| Crystal | Symmetry | System | Method | Surface energy σ [J/m²] |
|---|---|---|---|---|
| Cs2In7Sb(102) slab | #115 | - | r2SCAN meta-GGA | 0.39 |
| Zr2Si | I4/mcm | (103) surface | r2SCAN+rVV10 | 2.47 |
| Ca5Rh2 | C2/c | (001) surface | r2SCAN meta-GGA | 0.75 |
| Na3Sr2TaO6(010) slab | #70 | - | r2SCAN meta-GGA | 0.68 |